Within r2SCAN meta-GGA, Al9 Cu2 Y1 (I41/amd) is found to have an energy of formation of -0.17 eV per atom.

MoNi2Pt6 (C2/m) was studied in r2SCAN meta-GGA, where its energy of formation equals -0.17 eV per atom.

Ag1 As1 O4 (C2/c) was studied in r2SCAN meta-GGA, where its energy of formation equals -0.76 eV per atom.

Within r2SCAN meta-GGA, Ag2 Mg3 Sc2 (C2/m) is found to have an energy of formation of -0.10 eV per atom.

Within r2SCAN+U+rVV10, Cr1 I6 Nb1 (Cm) is found to have an energy of formation of -0.54 eV per atom.

Ba1 Tl3 (Cmcm) was studied in r2SCAN meta-GGA, where its energy of formation equals -0.39 eV per atom.

Within r2SCAN meta-GGA, K4 O5 U1 (P-1) is found to have an energy of formation of -2.47 eV per atom.

Within r2SCAN meta-GGA, Ba1 Mg2 Pb2 (P4/nmm) is found to have an energy of formation of -0.51 eV per atom.

Within r2SCAN meta-GGA, La15YMg4 (P4/mmm) is found to have an energy of formation of -0.03 eV per atom.

Ca2 Ga3 Ni4 Sn1 (P-4m2) was studied in r2SCAN meta-GGA, where its energy of formation equals -0.42 eV per atom.

Rh1 Sn1 (P63/mmc) was studied in r2SCAN meta-GGA, where its energy of formation equals -0.48 eV per atom.

Ba1 Ca1 O6 Zr2 (P4/mmm) was studied in r2SCAN meta-GGA, where its energy of formation equals -3.50 eV per atom.

Within r2SCAN meta-GGA, Ca2 Ge3 Ir4 Ni1 (P-4m2) is found to have an energy of formation of -0.60 eV per atom.

Ir1 O6 Pt1 Rb1 (P312) was studied in r2SCAN meta-GGA, where its energy of formation equals -0.84 eV per atom.

C1 Ni1 Ti2 (Cmcm) was studied in r2SCAN meta-GGA, where its energy of formation equals -0.65 eV per atom.

AgPb2US5 (Cmc21) was studied in r2SCAN+rVV10, where its energy of formation equals -0.92 eV per atom.

Ir1 Ni2 Ta1 (Amm2) was studied in r2SCAN meta-GGA, where its energy of formation equals -0.48 eV per atom.

Ca1 Os4 Si2 (Cmmm) was studied in r2SCAN meta-GGA, where its energy of formation equals -0.44 eV per atom.

Within r2SCAN meta-GGA, Mg1 Mn4 Sn6 (I-42m) is found to have an energy of formation of 0.07 eV per atom.

Within r2SCAN+rVV10, K2MgBr2Cl2 (I4/mmm) is found to have an energy of formation of -2.10 eV per atom.

Within r2SCAN meta-GGA, Cu2InSn (Pmm2) is found to have an energy of formation of 0.03 eV per atom.

Within r2SCAN meta-GGA, Bi3 Ti13 (Amm2) is found to have an energy of formation of -0.09 eV per atom.

Within r2SCAN+U, Cs7Fe4F15 (P21/c) is found to have an energy of formation of -2.81 eV per atom.

CuClF4 (P2/c) was studied in r2SCAN+rVV10, where its energy of formation equals -1.23 eV per atom.

Ca1 Cu1 S3 Y1 (P21/m) was studied in r2SCAN meta-GGA, where its energy of formation equals -1.89 eV per atom.

Within r2SCAN+U, O12 Pu7 (R-3) is found to have an energy of formation of -3.56 eV per atom.

Within r2SCAN+rVV10, Au1 S1 Tl1 (Pmma) is found to have an energy of formation of -0.29 eV per atom.

Within r2SCAN meta-GGA, Cu2 Sc1 Zn9 (I41/amd) is found to have an energy of formation of -0.20 eV per atom.

Ag3 Au1 (Pmmn) was studied in r2SCAN meta-GGA, where its energy of formation equals -0.05 eV per atom.

Cu6 Ge1 Zn5 (P2/m) was studied in r2SCAN meta-GGA, where its energy of formation equals -0.05 eV per atom.

Ca1 Cu1 Np1 Se3 (Cmcm) was studied in r2SCAN meta-GGA, where its energy of formation equals -1.61 eV per atom.

Within r2SCAN meta-GGA, Ga3 Pd2 Rh3 (Immm) is found to have an energy of formation of -0.56 eV per atom.